Computed values

At the TASK level, interstitial hydrogen near the interface between amorphous SiO2 and monolayer MoS2 (0.4 Å on the monolayer MoS2 side of interface 2, bonded to 1 oxygen at charge +1 but to 1 sulfur at charge -1) (remark: one site in one model; one charge is only metastable; the same calculation in HSE06 missed its lab check) shows a thermodynamic charge transition level ε(0/-1) relative to the valence band maximum of monolayer MoS2 of 1.85 eV.
According to TASK, the sulfur-vacancy–chlorine complex near the interface of amorphous-Al2O3-capped monolayer MoS2 (distance to interface 1 = 1.5 Å, in 1L-MoS2) (remark: one site in one model; the same calculation in HSE06 missed its lab check) has a thermodynamic charge transition level ε(+1/0) relative to the valence band maximum of monolayer MoS2 of 1.63 eV.
According to TASK, interstitial oxygen near the interface between amorphous HfO2 and monolayer MoS2 (charge-dependent bonding (+1: 1 Hf + 1 O, -2: 3 Hf), 3.7 Å within a-HfO2 from interface 2) (remark: one site in one model; a metastable level in HSE06; the defect moves or rebonds away from this site; not converged with the cell's size; its depth differs with its charge; the same calculation in HSE06 missed its lab check) has a thermodynamic charge transition level ε(0/-1) relative to the valence band maximum of monolayer MoS2 of 1.56 eV.